Simulation summary

1. Ge2SSe, sheet, -1% biaxial strain in its plane: optB88-vdW E_vac − E_VBM 4.76 eV
2. BiSb3Te6, freestanding sheet: AM05 E_vac − E_VBM 4.95 eV
3. WMoS3Se, sheet: WC (remark: doubtful) E_vac − E_VBM 5.89 eV
4. Mo2SSe3, sheet: LDA (remark: doubtful) E_vac − E_VBM 5.91 eV
5. WSSe, freestanding sheet: HSE03 (remark: doubtful) E_vac − E_VBM 5.35 eV
6. BiIn2SbTe6, sheet, -2% uniaxial strain along a shortest lattice vector: SCAN E_vac − E_VBM 5.27 eV
7. Al2TeSe, sheet: r²SCAN (remark: doubtful) E_vac − E_VBM 5.59 eV
8. WMoS4, freestanding sheet, uniaxial strain ε_yy = +1%, y in-plane and ⊥ shortest lattice vector: GGA-PBEsol E_vac − E_VBM 5.84 eV
9. MgZnBr4, freestanding sheet, lattice fixed to that of MgCdBr4: GGA-PBE E_vac − E_VBM 7.32 eV
10. In2SbAsSe3Te3, freestanding sheet: GGA-PBE E_vac − E_VBM 5.37 eV
11. ZrPtSe4, freestanding sheet: r²SCAN E_vac − E_VBM 5.46 eV
12. In4TeSeS2, freestanding sheet: HSE06@PBE (remark: doubtful) E_vac − E_VBM 6.08 eV